When the antipolar Pbca polymorph of ZrO2 co-substituted with aluminum (3.12% of metal sites) and scandium (3.12% of metal sites) and compensated by oxygen vacancies (1.56% of oxygen sites) (stress-free, one quasi-random Zr30AlScO63 cell) is calculated with GGA-PBEsol (remark: not checked against measurements), the shortest cell edge in the pseudocubic setting is 5.015 Å, the pseudocubic lattice parameter bpc, with apc ≤ bpc ≤ cpc is 5.069 Å and the longest pseudocubic lattice constant is 5.230 Å.
We ran PBEsol ΔSCF on r2SCAN+rVV10 geometries on a Pt atom (bonded to 6 C) of gaseous (1,5-cyclooctadiene)dimethylplatinum (PtMe2(cod)) (isolated molecule) (remark: its lab check passed, but lacked some of these elements; less sure for a transition metal in a compound) and found that its core-level Pt 4f7/2 binding-energy shift (relative to Pt bonded to 8 C in gaseous Pt(MeCp)Me3) is -0.70 eV.
When Al,Ti-codoped polar orthorhombic (Pca2_1) ZrO2 with Al on 12.5% and Ti on 6.25% of the cation sites and compensating vacancies on 3.12% of the O sites (stress-free, one quasi-random Zr26Al4Ti2O62 cell, single domain, axis 1 the long one and 3 along the polarization as counted from fluorite) is calculated with GGA-PBEsol (remark: not checked against measurements), the C11 is 255 GPa, the C22 is 311 GPa, the C33 is 306 GPa, the C23 is 109 GPa, the C13 is 65 GPa and the C12 is 110 GPa.
We ran r²SCAN on the Ta_Hf defect in monoclinic HfO2 (charge +1) and found that its d(Ta–O) to the closest O atom is 1.95 Å, its Ta–O stretching force constant for the nearest O atom is 11.2 eV/Å², its interatomic distance r_Ta–O (2nd nearest O) is 1.97 Å, its k_stretch(Ta–O) for the 2nd closest O atom to Ta is 8.5 eV/Å², its interatomic distance r(Ta–O) to the 3rd closest O atom is 2.06 Å and its spring constant for stretching between tantalum and the 3rd closest oxygen atom is 5.3 eV/Å².
We ran optB88-vdW//rev-vdW-DF2 on SiH3I(ads) on TiSi2(021) (C49 structure, Si termination, a < c < b) (remark: the same calculation in rev-vdW-DF2 missed its lab check; some starts fell apart, so it may be short-lived) and found that its E_ads (negative if bound) is -0.38 eV and its reaction energy to form it from the gases SiH4, HI and H2 is -1.05 eV.
When an isolated pair of neutral Co and Sn atoms (lowest electronic state found, spin-unrestricted) is calculated with scalar-relativistic r2SCAN (remark: spin-contaminated, so the true ground state's may differ), the net number of unpaired spins at a separation of 1.3 Å is 1, the net number of unpaired spins at a separation of 1.8 Å is 1, the net number of unpaired spins at a separation of 2 Å is 1 and the net number of unpaired spins at a separation of 2.2 Å is 1.
When a top Al atom (originally bonded to 3 F and 3 O) carrying 3 OCH3 (the surface has 3 F fewer) on fluorine-passivated α-Al2O3(0001) with 10.2 fluorine atoms per nm² (in a rebuilt form of the surface, 1.37 nm² cell) is calculated with r2SCAN+rVV10 (remark: the starting site has a lower form; the surface has many rebuilt forms, and lower ones may exist), the Bader atomic charge of Al is 2.60 e, the total net charge on the ligands (Bader) is -2.55 e, the outward displacement of the Al atom is -0.04 Å, the minimum bond length of the Al atom to the surface is 1.92 Å and the number of unbroken bonds between the Al atom and the surface is 3.
When the etch step (*O)3Si(SH) + HF(g) → (*O)2SiF(SH) + *OH (HF breaking the Si-O back bond) on α-cristobalite SiO2 cut along the (101) plane and hydroxylated to 4.9 Q³ Si–OH groups per nm² (1.63 nm² cell) is calculated with rev-vdW-DF2//r2SCAN+rVV10 (remark: not checked against measurements), the pre-reaction adsorption energy (negative = favorable) is -0.50 eV, the reaction energy from separated reactants to product is 0.64 eV and the product energy relative to the separated reactants at the best site found is -0.32 eV.
When a Zn atom (bonded to 4 O; 3.83 Å from the defect) at an O vacancy (charge +2; the missing O was bonded to 2 In and 1 Ga; nearest metals Ga at 2.4 Å, In at 2.5 Å, In at 2.5 Å, Ga at 3.0 Å and Zn at 3.1 Å) in am-InGaZnO4 is calculated with HSE06 on r2SCAN geometries (remark: such values missed their lab check; a learned potential made the glass), the C_Q (e²qQ/h) of ⁶⁷Zn is 28.7 MHz.
When the gas-phase reaction TaCl4(NHiPr) → TaCl4(NH2) + propene is calculated with transition-state theory on PBE0-D3(BJ) (remark: not checked against measurements), the log10(k∞/s⁻¹) at 200 °C is -12.5, the log10(k∞/s⁻¹) at 300 °C is -7.8 and the log10(k∞/s⁻¹) at 400 °C is -4.5.
We ran r2SCAN+rVV10//rev-vdW-DF2 on the reaction Al(dmap)(CH3)* → Al(dmap)* + CH3* on Al-terminated θ-CuAl2(001) (dmap: 1-dimethylamino-2-propoxide) (remark: the same calculation in rev-vdW-DF2 missed its lab check) and found that its Ea from the adsorbed reactant is 0.48 eV.
We ran r²SCAN on TiN in Fm-3m (under a constant hydrostatic tension of 2 GPa, in shear on (110) along [1-10], other stresses relaxed, stress and strain counted from the hydrostatic state) and found that its length of the most stretched Ti–N bond at 0% shear strain is 2.121 Å, its length of the most stretched Ti–N bond at 1.4% shear strain is 2.136 Å, its length of the most stretched Ti–N bond at 3.5% shear strain is 2.160 Å, its length of the most stretched Ti–N bond at 7% shear strain is 2.205 Å and its length of the most stretched Ti–N bond at 10.5% shear strain is 2.255 Å.